Calculated properties

CuSc5S8 (F-43m) by r²SCAN → r2SCAN-calculated ε_inf 7.31
Al₂MoO₆ (P4₂/mnm) by r²SCAN → r2SCAN-calculated ε_inf 5.24
beta-Mg₃As₂ (P-3m1) by r²SCAN → r2SCAN-calculated ε_inf 8.88
BeGeAs₂ (I-42d) by r²SCAN → r2SCAN-calculated ε_inf 11.14
ordered Ga₀.₅Al₀.₅Sb (P-4m2) by r²SCAN → r2SCAN-calculated ε_inf 12.54
double perovskite Sr₂CaUO₆ by r²SCAN → r2SCAN-calculated ε_inf 3.79
ilmenite-type CaSnO₃ by r²SCAN → r2SCAN-calculated ε_inf 3.58
Ag₂CdSiTe₄ (I-42m) by r²SCAN → r2SCAN-calculated ε_inf 9.36
Cu₂ZrSe₃ (C2/m) by r²SCAN → r2SCAN-calculated ε_inf 10.78
ScInTe3 (R3m) by r²SCAN → r2SCAN-calculated ε_inf 9.15
WS₂ (P6₃/mmc) by r²SCAN → r2SCAN-calculated ε_inf 11.34 [experimental value: WS2 (3R, R3m): electronic permittivity = 6.8 (along c, 77 K, derived from reflectance at 0.83 um, liquid-nitrogen temperature)]
warwickite MgGaO(BO₃) by r²SCAN → r2SCAN-calculated ε_inf 3.16
Sr₃MgTa₂O₉ (P-3m1) by r²SCAN → r2SCAN-calculated ε_inf 4.02
Bi6TeO12 (R-3) by r²SCAN → r2SCAN-calculated ε_inf 5.62
defect chalcopyrite ZnIn₂Te₄ by r²SCAN → r2SCAN-calculated ε_inf 8.53
Cd₄O₃(OH)₂ (P-3m1) by r²SCAN → r2SCAN-calculated ε_inf 4.71